The reaction [C2H2N3]H* + HfCp(NMe2)3 → [C2H2N3]Hf(C5H5)(NMe2)2* + HNMe2 (HfCp(NMe2)3 = (cyclopentadienyl)tris(dimethylamido)hafnium) at a full inhibitor layer of 1,2,4-triazole (bound by triazole → C2H3N3*; 3.8 per nm²), less one molecule per cell, on Ru (0001), bare (supercell area of 1.57 nm²) was studied in optB88-vdW//r2SCAN+rVV10 (remark: not checked against measurements), where its reaction energy (from the separated reactants to the adsorbed products) equals -1.24 eV. The reaction C-H* + RuO4 → C-(RuO4·H)* at a full inhibitor layer of butyltrihydroxysilane (bound by Si(nBu)(OH)3 → SiC4H11O3* + H*; 2.8 per nm²), less one molecule per cell, on methylated amorphous SiO2 (a model of SiOCH), with 2.8 Si-CH3 and 1.4 OH per nm² (1.45 nm² cell) was studied in HSE06-D3(BJ)//r2SCAN+rVV10 (remark: not checked against measurements; one patch of a glass that a learned potential made; the slab may have a lower form), where its reaction energy (from the separated reactants to the adsorbed products) equals -1.87 eV. The reaction Si2H6(g) → SiH3* + SiH3* (dissociative adsorption; the two halves go to facing atoms of two dimer rows) at whichever two nearby dimer atoms give the lowest path (bare Si and bare Si) on clean Si(001)-2×1, strained by −3.0% in its plane (2.22 nm² cell) was studied in r2SCAN+rVV10 (remark: not checked against measurements; a state with two lone dangling bonds may have a lower, spin-polarized form), where its reaction energy (from the separated reactants to the product) equals -2.07 eV. surface decomposition of PF2* to PF* + F* on the Si termination of tetragonal-phase MoSi2(112) was studied in rev-vdW-DF2 (remark: not checked against measurements), where its reaction energy (each species adsorbed separately) equals -1.44 eV. Within RPBE//rev-vdW-DF2, the MoO2(CH3)Br* + H* → MoO2Br* + CH4* step on the (111) surface of Mo (remark: this method puts whole depositions too far uphill) is found to have a reaction energy (each species adsorbed separately) of -0.33 eV. the elementary step CO2* → CO* + O* on CO-precovered Ir(111) (5.8 CO/nm²) (A = 1.03 nm²) was studied in r2SCAN+rVV10//rev-vdW-DF2 (remark: not checked against measurements), where its reaction energy (each species adsorbed separately) equals -0.69 eV. Within rev-vdW-DF2//r2SCAN+rVV10, the reaction O-H* + O-MoO2Cl* → (O)2MoO2* + HCl (later ligand exchange; following O-H* + MoO2Cl2 → O-MoO2Cl* + HCl; the grafted Mo is bonded to one O and one OH of the surface) on amorphous InGaZnO4 with 6.9 OH per nm² (1.16 nm² cell) (remark: not checked against measurements; one patch of a glass that a learned potential made) is found to have a reaction energy (to the separated products) of 0.82 eV, a reaction energy (to the adsorbed products, before desorption) of 0.41 eV and a desorption energy of the gaseous product of 0.41 eV. The reaction O-H* + HfCpCl3 → O-Hf(C5H5)Cl2* + HCl (HfCpCl3 = trichloro(cyclopentadienyl)hafnium) at a full inhibitor layer of bis(dimethylamino)dimethylsilane (bound by SiMe2(NMe2)2 + H* → SiC4H12N* + C2H7N; 1.7 per nm²), less one molecule per cell, on amorphous HfO2 with 6.7 OH per nm² (1.19 nm² cell) was studied in rev-vdW-DF2//r2SCAN+rVV10 (remark: not checked against measurements; one patch of a glass that a learned potential made), where its reaction energy (from the separated reactants to the adsorbed products) equals -0.63 eV. Within r2SCAN+rVV10//rev-vdW-DF2, RhH(PF3)4* dissociation into RhH(PF3)3* and PF3* on Rh(111) (remark: this method puts whole depositions too far uphill; an adsorbed state has a lower form, perhaps behind a barrier; the slab's lower magnetic state isn't used) is found to have a reaction energy (each species adsorbed separately) of -2.27 eV. Within r2SCAN+rVV10, the etch step (*Ge)(*GeF)(*Si)SiF + F2(g) → (*Ge)(*GeF)SiF2 + *SiF (F2 breaking the Si-Si back bond) on Si0.5Ge0.5(100)-(2×1), with one F on each dimer atom (at the Si that starts bonded to F at 1.59, Si at 2.35, Ge at 2.39 and Ge at 2.47 Å, whose 2.35 Å bond breaks, 1.22 nm² cell) (remark: not checked against measurements; one random arrangement of the alloy) is found to have a reaction energy (from the separated reactants to the product) of -7.37 eV. The reaction Si-C + H2O → Si-OH + H-C of one molecule with one Si-C bond in organosilicate glass (SiCOH) with CH2 as a quarter of its bridges (modelled as Si32C16O48H32) (mean over 3 typical bonds) was studied in r2SCAN+rVV10 (remark: this method missed its lab check on reaction energies; the glass is a bond-switching model), where its reaction energy (from the free gas and the empty glass, negative if favourable) equals -0.34 eV. Within rev-vdW-DF2, the reaction CH3C(CH2)2NH2* → CH3C(CH)(CH2)NH2* + H* on Mo/N-terminated β-Mo2N(001) (remark: not checked against measurements) is found to have a reaction energy (each species adsorbed separately) of 0.02 eV. SiCl3(a) → SiCl2(a) + Cl(a) on the Cu(111) facet was studied in RPBE//rev-vdW-DF2 (remark: not checked against measurements), where its reaction energy (each species adsorbed separately) equals 0.06 eV. The reaction Hf(NMe2)4 → C8H23HfN4* + H* (by C-H scission; Hf(NMe2)4 = tetrakis(dimethylamido)hafnium) on bare C54-TiSi2(001) (1.57 nm² cell) was studied in optB88-vdW//r2SCAN+rVV10 (remark: not checked against measurements; the slab has a lower form), where its reaction energy (from the separated reactants to the adsorbed products) equals -2.52 eV. Within rev-vdW-DF2//r2SCAN+rVV10, the reaction MoCp2H2 → C10H11Mo* + H* (by C-H scission; MoCp2H2 = bis(cyclopentadienyl)dihydridomolybdenum) at a full inhibitor layer of (dimethylamino)trimethylsilane (bound by SiMe3(NMe2) → SiC5H14N* + ½ H2; 2.0 per nm²) on W (110), bare (supercell area of 1.48 nm²) (remark: not checked against measurements; other bonds change too; the inhibitors move aside, over an unknown barrier) is found to have a reaction energy (from the separated reactants to the adsorbed products) of -2.68 eV. Within optB88-vdW//rev-vdW-DF2, cleavage of hydrogen from surface-bound AlH(CH3)2F, with Al(CH3)2F and H both staying adsorbed, on Al3Ta(110) terminated by aluminum (remark: this method puts whole depositions too far uphill) is found to have a reaction energy (each species adsorbed separately) of 0.37 eV. the reaction Co(acac)3* + H* → Co(acac)2* + Hacac* on Si-terminated CoSi2(111) (Hacac: acetylacetone (enol), acac: acetylacetonate) was studied in r2SCAN+rVV10//rev-vdW-DF2 (remark: this method puts whole depositions too far uphill), where its reaction energy (each species adsorbed separately) equals -0.84 eV. The reaction [CH3O3S]* + Hf(NMe2)4 → NMe2* + [CH3O3S]Hf(NMe2)3 (Hf(NMe2)4 = tetrakis(dimethylamido)hafnium) at a full inhibitor layer of methanesulfonic acid (bound by MeSO3H + NH2* → CH3SO3* + NH3; 3.4 per nm²), less one molecule per cell, on a-Si3N4 with 4.3 NH2/nm² and 4.3 NH/nm² (supercell area of 1.16 nm²) was studied in ωB97M-V//r2SCAN+rVV10 (remark: not checked against measurements; its edge-sharing tetrahedra may be unusually reactive; one patch of a glass that a learned potential made; the slab has a lower form), where its reaction energy (from the separated reactants to the adsorbed products) equals -1.77 eV.